{"compound": "NH3 on Se's site in free-standing monolayer 2H-WSe2", "method": "r²SCAN+rVV10", "most stable charge with Fermi level in mid gap [e]": 0.00}
{"compound": "amorphous In-Ga-Zn-O (In:Ga:Zn = 1:1:4)", "system": "O atom (bonded to 1 Ga and 2 Zn; to 1 Ga and 3 Zn without the defect; 3.51 Å from the defect) at an O vacancy with one H 4.2 Å away (charge -1; as H on metal; the missing O was bonded to 4 Zn; the metals nearest to the vacant site are Zn at 1.5 Å, Zn at 1.7 Å, In at 2.1 Å, Zn at 2.7 Å and Zn at 3.3 Å)", "method": "r2SCAN meta-GGA", "remark": "such values missed their lab check; a learned potential made the glass; it may ionize in a larger cell; metals trap two of the electrons, and in HSE06 such forms are almost never as stable as charge +1", "quadrupole coupling C_Q of ¹⁷O [MHz]": 3.87, "field-gradient asymmetry η": 0.65}